Calculated properties

PBEsol gives Hf3Zr2MnGaSb2 in No. 38 a mean bond length at the Mn site for 11-fold coordination of 3.096 Å.
r2SCAN predicts that V_Hf (q = 0) (next to 3 Co) in Hf2CoNi2Si4 in No. 156 (supercell of 36 atoms) has a DOS within ~0.4 eV of EF of 0.476 states/eV per atom.
HISS gives a (100) slab of K2HgGeSe4 in No. 121 (7.9 Å thick film) a calculated VBM–CBM gap of 3.36 eV.
HSE06 predicts that Cl_S (site 1 of 3) in Cs2Ag2ZrS3Se in No. 1 (1 in every 12 substituted) has a unit-cell edge length a of 6.199 Å, a unit cell dimension b of 6.319 Å, a unit cell dimension c of 7.853 Å, a mean distance between the dopant and its 3 nearest neighbours of 2.989 Å and an atomic volume change ΔΩ/Ω0 of 1.227 %.
HSE06 gives a film, in (110) orientation, of Pd4AuCu (roughly 12 Å in thickness, outermost Au sites occupied by Li) a calculated VBM–CBM gap of 0.00 eV.
r2SCAN gives V_Mn (q = 0) in Mn2Cr3AlSe8 in No. 166 (supercell of 28 atoms) a net spin magnetic moment per cell of 31 μB and a largest single-site spin moment (m_max) of 4.311 μB.
optB86b-vdW predicts that ordered CaPd2Sn0.5Ge1.5 in No. 21 has a DOS within ~0.4 eV of EF of 0.469 states/eV per atom.
GW (G0W0 from r2SCAN) predicts that a (010) slab of CuInSTe in No. 9 (8.2 Å thick film) has a calculated VBM–CBM gap of 1.90 eV.
PBEsol predicts that Cu_S (q = 0) in CsCu3S2 in No. 164 (supercell of 36 atoms) has a net spin magnetic moment per cell of 1 μB and a largest single-site spin moment (m_max) of 0.133 μB.
vdW-DF2 predicts that S substituting for O (site 4 of 4) in SrVSi2O7 in Cmcm (1 in 28) has a calculated HOMO-LUMO energy gap ΔEHL of 1.444 eV.
PBEsol predicts that Sn_Ge in Hf2GeSb in No. 194 (1 in every 8 substituted) has a ΔE_sub of 1.26 eV.
r2SCAN+D3(BJ) predicts that V_Sc (q = 0) (site 3 of 3) in Mg2Sc3GaO8 in No. 8 (supercell of 28 atoms) has a calculated largest gap near EF of 2.955 eV and a calculated HOMO-LUMO energy gap ΔEHL of 0.000 eV.